SrTi2HfO6 (Imm2)
functional: PBEsol
D$_{calc}$: 6.571 g/cm3
⟨d$_{NN}$⟩: 2.023 Å
length of lattice vector a: 5.665 Å
cell length b: 7.594 Å
c-axis length: 5.379 Å
average Ti-site bond length (6 nearest neighbors): 2.027 Å

TiPt4Al (F-43m)
functional: r2SCAN
D$_{calc}$: 14.34 g/cm3
⟨d$_{NN}$⟩: 2.745 Å
length of lattice vector a: 7.343 Å
average Pt-site bond length (6 nearest neighbors): 2.596 Å

V2SSe3 (P3m1)
functional: PBE+D3(BJ)
D$_{calc}$: 5.544 g/cm3
⟨d$_{NN}$⟩: 2.431 Å
length of lattice vector a: 3.252 Å
c-axis length: 12.13 Å
average V-site bond length (6 nearest neighbors): 2.444 Å

trigonal Al$_{4}$Se$_{3}$S (P3m1, No. 156)
functional: PBE+D3(BJ)
D$_{calc}$: 3.291 g/cm3
⟨d$_{NN}$⟩: 2.417 Å
length of lattice vector a: 3.684 Å
c-axis length: 16.18 Å
average Al-site bond length (4 nearest neighbors): 2.454 Å

monoclinic Sc$_{3}$GaN$_{4}$ (C2/m, No. 12)
functional: PBEsol
D$_{calc}$: 5.028 g/cm3
⟨d$_{NN}$⟩: 2.185 Å
length of lattice vector a: 10.29 Å
cell length b: 3.121 Å
c-axis length: 5.427 Å
conventional unit-cell parameter β: 99.02 deg

hexagonal WZrS$_{4}$ (P$\bar{6}$m2, No. 187)
functional: rev-vdW-DF2
D$_{calc}$: 5.605 g/cm3
⟨d$_{NN}$⟩: 2.495 Å
length of lattice vector a: 3.350 Å
c-axis length: 12.29 Å
average Zr-site bond length (6 nearest neighbors): 2.533 Å

cubic Ba$_{2}$OsGaO$_{6}$ (Fm$\bar{3}$m, No. 225)
functional: r2SCAN
remark: not the ground state
D$_{calc}$: 8.176 g/cm3
⟨d$_{NN}$⟩: 2.157 Å
length of lattice vector a: 8.002 Å
average Ba-site bond length (12 nearest neighbors): 2.829 Å

Ir
functional: PBEsol
D$_{calc}$: 22.67 g/cm3
⟨d$_{NN}$⟩: 2.710 Å
length of lattice vector a: 3.833 Å
average Ir-site bond length (12 nearest neighbors): 2.710 Å
experimental value: density = 22.55 g/cm³ (299 K, X-ray), a = 3.84 Å (fcc, 298 K)

hexagonal Co$_{4}$GeSi (P$\bar{6}$m2, No. 187)
functional: PBE
D$_{calc}$: 8.370 g/cm3
⟨d$_{NN}$⟩: 2.328 Å
length of lattice vector a: 3.944 Å
c-axis length: 4.956 Å
mean first-shell distance ⟨R⟩ for the Co site: 2.536 Å

hexagonal GaBNAs (P$\bar{6}$m2, No. 187)
functional: PBE+D3(BJ)
D$_{calc}$: 4.421 g/cm3
⟨d$_{NN}$⟩: 1.902 Å
length of lattice vector a: 3.294 Å
c-axis length: 6.773 Å
average As-site bond length (3 nearest neighbors): 1.902 Å

spinel CuIn$_{5}$S$_{8}$
functional: PBEsol
D$_{calc}$: 4.892 g/cm3
⟨d$_{NN}$⟩: 2.457 Å
length of lattice vector a: 10.67 Å
average Cu-site bond length (4 nearest neighbors): 2.327 Å
experimental value: Cu0.5In2.5S4 (alloy, spinel, Fd-3m): density = 4.85 g/cm³ (X-ray density)

cubic Rb$_{2}$KAsF$_{6}$ (Fm$\bar{3}$m, No. 225)
functional: r2SCAN
D$_{calc}$: 3.546 g/cm3
⟨d$_{NN}$⟩: 2.325 Å
length of lattice vector a: 9.075 Å
average As-site bond length (6 nearest neighbors): 2.047 Å

rhombohedral LuBi$_{2}$FeO$_{6}$ (R$\bar{3}$, No. 148), under 20 GPa
functional: PBEsol
D$_{calc}$: 10.94 g/cm3
⟨d$_{NN}$⟩: 1.976 Å
average Lu-site bond length (6 nearest neighbors): 2.122 Å

monoclinic AgLiH$_{2}$O$_{2}$ (Pm, No. 6)
functional: PBEsol
D$_{calc}$: 4.052 g/cm3
⟨d$_{NN}$⟩: 1.361 Å
length of lattice vector a: 3.537 Å
cell length b: 3.263 Å
c-axis length: 5.316 Å
conventional unit-cell parameter β: 96.14 deg

orthorhombic Na$_{5}$LiSe$_{6}$ (Amm2, No. 38)
functional: PBEsol
D$_{calc}$: 3.443 g/cm3
⟨d$_{NN}$⟩: 2.761 Å
length of lattice vector a: 5.480 Å
cell length b: 13.44 Å
c-axis length: 7.802 Å
mean first-shell distance ⟨R⟩ for the Se site: 2.614 Å

orthorhombic Ge$_{7}$Sn$_{3}$ (Imm2, No. 44)
functional: PBEsol
D$_{calc}$: 5.474 g/cm3
⟨d$_{NN}$⟩: 2.510 Å
length of lattice vector a: 4.199 Å
cell length b: 21.00 Å
c-axis length: 5.950 Å
average Sn-site bond length (4 nearest neighbors): 2.634 Å

cubic CuAl (Pm$\bar{3}$m, No. 221)
functional: PBEsol
D$_{calc}$: 5.776 g/cm3
⟨d$_{NN}$⟩: 2.566 Å
length of lattice vector a: 2.964 Å
average Al-site bond length (8 nearest neighbors): 2.566 Å
experimental value: CuAl (body-centered orthorhombic): density = 5.13 g/cm³

tetragonal La$_{2}$CoO$_{4}$ (I4/mmm, No. 139)
functional: PBEsol
D$_{calc}$: 7.407 g/cm3
⟨d$_{NN}$⟩: 2.121 Å
length of lattice vector a: 3.767 Å
c-axis length: 12.66 Å
average Co-site bond length (4 nearest neighbors): 1.883 Å

monoclinic Ti$_{3}$PdSi$_{4}$ (Pm, No. 6)
functional: PBEsol
D$_{calc}$: 5.163 g/cm3
⟨d$_{NN}$⟩: 2.462 Å
length of lattice vector a: 4.934 Å
cell length b: 3.674 Å
c-axis length: 6.429 Å
conventional unit-cell parameter β: 90.48 deg

tetragonal EuPd$_{2}$As$_{2}$ (P4/mmm, No. 123)
functional: PBE
D$_{calc}$: 8.589 g/cm3
⟨d$_{NN}$⟩: 2.717 Å
length of lattice vector a: 4.247 Å
c-axis length: 5.517 Å
average Eu-site bond length (16 nearest neighbors): 3.376 Å

WCl6 (Im-3m), +0.5% biaxial strain in the (001) plane
functional: r2SCAN+rVV10
D$_{calc}$: 2.743 g/cm3
⟨d$_{NN}$⟩: 2.290 Å
d$_{min}$(W–first shell): 2.289 Å
longest W–X distance (X = first-shell neighbor): 2.290 Å
lattice strain perpendicular to the (001) planes: 0.047 %
experimental value: unstrained WCl6 (R-3): density = 3.52 g/cm³ (288 to 298 K)

HfPtS4 (P2/m)
functional: r2SCAN+D3(BJ)
D$_{calc}$: 6.747 g/cm3
⟨d$_{NN}$⟩: 2.439 Å
length of lattice vector a: 5.783 Å
cell length b: 3.594 Å
c-axis length: 5.945 Å
conventional unit-cell parameter β: 91.66 deg

orthorhombic MoP (Cmcm, No. 63)
functional: r2SCAN
D$_{calc}$: 7.509 g/cm3
⟨d$_{NN}$⟩: 2.394 Å
length of lattice vector a: 3.150 Å
cell length b: 8.485 Å
c-axis length: 4.201 Å
average P-site bond length (2 nearest neighbors): 2.411 Å
experimental value: MoP (P-6m2): density = 7.5 g/cm³

CdHgBe2Te4 (P3m1)
functional: PBE
D$_{calc}$: 6.003 g/cm3
⟨d$_{NN}$⟩: 2.559 Å
length of lattice vector a: 4.317 Å
c-axis length: 14.42 Å
mean first-shell distance ⟨R⟩ for the Te site: 2.602 Å